Relaxed structures from a DFT study of CH3F adsorbed on Si-terminated Mo5Si3(110)

They can include metastable forms and reference structures, such as a clean host or a free molecule. Learned potentials proposed many of the starting structures, and made any amorphous part.

A slab (CFH3Mo30Si24), relaxed in rev-vdW-DF2 with the first 21 atoms held:
59
Lattice="10.0396 0 0 -0.743 10.012 0 0 0 25" pbc="T T F"
Si 9.141 0.834 6
Si 7.344 2.503 6
Si 5.547 4.172 6
Si 3.75 5.84 6
Si 1.953 7.509 6
Si 0.156 9.178 6
Mo 6.842 0.161 7.01
Mo 1.4 1.508 7.01
Mo 3.248 3.498 7.01
Mo 7.846 4.845 7.01
Mo -0.346 6.835 7.01
Mo 4.251 8.183 7.01
Si 4.121 0.834 7.129
Si 0.527 4.172 7.129
Si 6.973 7.509 7.129
Mo 8.93 2.409 8.058
Mo 5.758 2.597 8.058
Mo 5.335 5.746 8.058
Mo 2.164 5.935 8.058
Mo 1.741 9.083 8.058
Mo 8.61 9.272 8.058
Mo 5.004 0.017 9.432
Si 0.776 0.836 9.371
Si 7.464 0.835 9.376
Mo 3.241 1.653 9.434
Mo 1.409 3.354 9.433
Si 3.87 4.168 9.382
Si 7.222 4.172 9.375
Mo -0.354 4.991 9.43
Mo 7.855 6.692 9.433
Si 0.281 7.506 9.376
Si 3.627 7.511 9.375
Mo 6.092 8.329 9.433
Mo 8.943 2.426 10.721
Mo 5.739 2.585 10.728
Mo 5.358 5.77 10.716
Mo 2.154 5.917 10.727
Mo 1.76 9.1 10.723
Mo 8.59 9.252 10.72
Mo 6.846 0.166 11.734
Mo 1.394 1.5 11.719
Mo 7.852 4.85 11.73
Mo -0.342 6.839 11.735
Mo 4.256 8.191 11.73
Si 4.124 0.832 11.845
Mo 3.249 3.499 11.759
Si 0.523 4.175 11.835
Si 6.975 7.511 11.855
Si 9.143 0.835 12.754
Si 7.346 2.508 12.757
Si 5.558 4.191 12.754
Si 3.771 5.855 12.752
Si 1.958 7.51 12.758
Si 0.155 9.179 12.753
F 2.757 2.93 14.616
H 0.807 3.43 14.968
H 2.031 4.723 15.275
C 1.806 3.651 15.371
H 1.89 3.323 16.415

A slab (CFH3Mo30Si24), relaxed in rev-vdW-DF2 with the first 21 atoms held:
59
Lattice="10.0396 0 0 -0.743 10.012 0 0 0 25" pbc="T T F"
Si 9.141 0.834 6
Si 7.344 2.503 6
Si 5.547 4.172 6
Si 3.75 5.84 6
Si 1.953 7.509 6
Si 0.156 9.178 6
Mo 6.842 0.161 7.01
Mo 1.4 1.508 7.01
Mo 3.248 3.498 7.01
Mo 7.846 4.845 7.01
Mo -0.346 6.835 7.01
Mo 4.251 8.183 7.01
Si 4.121 0.834 7.129
Si 0.527 4.172 7.129
Si 6.973 7.509 7.129
Mo 8.93 2.409 8.058
Mo 5.758 2.597 8.058
Mo 5.335 5.746 8.058
Mo 2.164 5.935 8.058
Mo 1.741 9.083 8.058
Mo 8.61 9.272 8.058
Mo 5.003 0.016 9.43
Si 0.777 0.835 9.377
Si 7.467 0.833 9.377
Mo 3.24 1.653 9.43
Mo 1.408 3.354 9.433
Si 3.872 4.171 9.377
Si 7.222 4.173 9.378
Mo -0.353 4.99 9.433
Mo 7.854 6.691 9.433
Si 0.278 7.508 9.377
Si 3.627 7.511 9.377
Mo 6.092 8.327 9.433
Mo 8.948 2.427 10.721
Mo 5.742 2.58 10.725
Mo 5.353 5.766 10.721
Mo 2.147 5.917 10.725
Mo 1.758 9.101 10.723
Mo 8.593 9.254 10.725
Mo 6.839 0.157 11.734
Mo 1.403 1.512 11.736
Mo 3.245 3.495 11.735
Mo 7.847 4.847 11.739
Mo -0.349 6.833 11.736
Mo 4.255 8.186 11.736
Si 4.122 0.835 11.84
Si 0.527 4.172 11.852
Si 6.973 7.509 11.852
Si 7.345 2.501 12.749
Si 5.545 4.173 12.749
Si 9.14 0.836 12.753
Si 3.752 5.839 12.753
Si 1.954 7.511 12.754
Si 0.158 9.179 12.754
H 3.451 1.185 15.143
H 4.868 0.07 15.151
F 5.28 2.052 15.395
C 4.422 0.963 15.611
H 4.306 0.824 16.695

A slab (CFH3Mo30Si24), relaxed in rev-vdW-DF2 with the first 21 atoms held:
59
Lattice="10.0396 0 0 -0.743 10.012 0 0 0 25" pbc="T T F"
Si 9.141 0.834 6
Si 7.344 2.503 6
Si 5.547 4.172 6
Si 3.75 5.84 6
Si 1.953 7.509 6
Si 0.156 9.178 6
Mo 6.842 0.161 7.01
Mo 1.4 1.508 7.01
Mo 3.248 3.498 7.01
Mo 7.846 4.845 7.01
Mo -0.346 6.835 7.01
Mo 4.251 8.183 7.01
Si 4.121 0.834 7.129
Si 0.527 4.172 7.129
Si 6.973 7.509 7.129
Mo 8.93 2.409 8.058
Mo 5.758 2.597 8.058
Mo 5.335 5.746 8.058
Mo 2.164 5.935 8.058
Mo 1.741 9.083 8.058
Mo 8.61 9.272 8.058
Mo 5.003 0.017 9.432
Si 0.776 0.836 9.371
Si 7.464 0.835 9.376
Mo 3.241 1.653 9.434
Mo 1.409 3.354 9.433
Si 3.87 4.168 9.382
Si 7.222 4.172 9.375
Mo -0.354 4.991 9.43
Mo 7.855 6.692 9.433
Si 0.281 7.506 9.376
Si 3.627 7.511 9.375
Mo 6.092 8.329 9.433
Mo 8.943 2.426 10.721
Mo 5.739 2.585 10.728
Mo 5.359 5.77 10.715
Mo 2.154 5.917 10.727
Mo 1.76 9.1 10.723
Mo 8.591 9.252 10.72
Mo 6.846 0.166 11.734
Mo 1.394 1.5 11.719
Mo 7.852 4.85 11.731
Mo -0.342 6.839 11.735
Mo 4.256 8.191 11.729
Si 4.124 0.832 11.845
Mo 3.249 3.499 11.759
Si 0.523 4.175 11.835
Si 6.975 7.511 11.855
Si 9.143 0.835 12.754
Si 7.346 2.508 12.757
Si 5.558 4.191 12.754
Si 3.771 5.855 12.752
Si 1.958 7.51 12.758
Si 0.155 9.179 12.752
F 2.768 2.944 14.624
H 0.807 3.368 15.011
H 1.974 4.731 15.216
C 1.805 3.656 15.371
H 1.935 3.386 16.427

A slab (CFH3Mo30Si24), relaxed in rev-vdW-DF2 with the first 21 atoms held:
59
Lattice="10.0396 0 0 -0.743 10.012 0 0 0 25" pbc="T T F"
Si 9.141 0.834 6
Si 7.344 2.503 6
Si 5.547 4.172 6
Si 3.75 5.84 6
Si 1.953 7.509 6
Si 0.156 9.178 6
Mo 6.842 0.161 7.01
Mo 1.4 1.508 7.01
Mo 3.248 3.498 7.01
Mo 7.846 4.845 7.01
Mo -0.346 6.835 7.01
Mo 4.251 8.183 7.01
Si 4.121 0.834 7.129
Si 0.527 4.172 7.129
Si 6.973 7.509 7.129
Mo 8.93 2.409 8.058
Mo 5.758 2.597 8.058
Mo 5.335 5.746 8.058
Mo 2.164 5.935 8.058
Mo 1.741 9.083 8.058
Mo 8.61 9.272 8.058
Mo 5.003 0.016 9.43
Si 0.777 0.835 9.377
Si 7.467 0.833 9.377
Mo 3.24 1.653 9.43
Mo 1.408 3.354 9.433
Si 3.872 4.171 9.377
Si 7.222 4.173 9.378
Mo -0.353 4.99 9.433
Mo 7.854 6.691 9.433
Si 0.278 7.508 9.377
Si 3.627 7.511 9.377
Mo 6.092 8.327 9.433
Mo 8.948 2.427 10.721
Mo 5.742 2.579 10.725
Mo 5.353 5.766 10.721
Mo 2.147 5.917 10.725
Mo 1.758 9.101 10.723
Mo 8.593 9.254 10.725
Mo 6.839 0.157 11.734
Mo 1.403 1.512 11.736
Mo 3.244 3.495 11.735
Mo 7.847 4.847 11.739
Mo -0.349 6.833 11.736
Mo 4.255 8.186 11.736
Si 4.122 0.835 11.841
Si 0.527 4.172 11.852
Si 6.973 7.509 11.851
Si 7.345 2.502 12.749
Si 5.545 4.173 12.75
Si 9.139 0.837 12.753
Si 3.752 5.839 12.753
Si 1.954 7.511 12.754
Si 0.157 9.179 12.754
H 4.739 0.065 15.171
H 3.381 1.251 15.156
F 5.253 2.028 15.382
C 4.343 0.988 15.621
H 4.228 0.87 16.707

A slab (CFH3Mo30Si24), relaxed in rev-vdW-DF2 with the first 21 atoms held:
59
Lattice="10.0396 0 0 -0.743 10.012 0 0 0 25" pbc="T T F"
Si 9.141 0.834 6
Si 7.344 2.503 6
Si 5.547 4.172 6
Si 3.75 5.84 6
Si 1.953 7.509 6
Si 0.156 9.178 6
Mo 6.842 0.161 7.01
Mo 1.4 1.508 7.01
Mo 3.248 3.498 7.01
Mo 7.846 4.845 7.01
Mo -0.346 6.835 7.01
Mo 4.251 8.183 7.01
Si 4.121 0.834 7.129
Si 0.527 4.172 7.129
Si 6.973 7.509 7.129
Mo 8.93 2.409 8.058
Mo 5.758 2.597 8.058
Mo 5.335 5.746 8.058
Mo 2.164 5.935 8.058
Mo 1.741 9.083 8.058
Mo 8.61 9.272 8.058
Mo 5.003 0.017 9.434
Si 0.777 0.835 9.375
Si 7.464 0.83 9.382
Mo 3.241 1.654 9.432
Mo 1.41 3.354 9.433
Si 3.875 4.168 9.376
Si 7.221 4.173 9.375
Mo -0.353 4.991 9.433
Mo 7.855 6.691 9.43
Si 0.276 7.51 9.376
Si 3.627 7.511 9.371
Mo 6.092 8.328 9.432
Mo 8.952 2.433 10.716
Mo 5.747 2.578 10.728
Mo 5.352 5.761 10.721
Mo 2.145 5.914 10.72
Mo 1.756 9.103 10.723
Mo 8.592 9.261 10.727
Mo 1.408 1.513 11.73
Mo 3.253 3.502 11.735
Mo 7.849 4.851 11.731
Mo -0.343 6.84 11.735
Mo 4.244 8.176 11.719
Mo 6.843 0.161 11.758
Si 4.12 0.837 11.846
Si 6.976 7.505 11.834
Si 0.529 4.174 11.855
Si 9.154 0.856 12.753
Si 7.362 2.514 12.754
Si 5.552 4.174 12.757
Si 3.751 5.843 12.754
Si 1.954 7.509 12.752
Si 0.156 9.183 12.758
F 5.611 9.629 14.646
H 6.068 7.677 15.039
H 7.436 8.852 15.138
C 6.373 8.682 15.363
H 6.171 8.829 16.431
